Simulation summary

Within DFT-PBE, YScAlInN$_4$ (No. 8) is found to have a mean electron mass of 0.43 electron masses.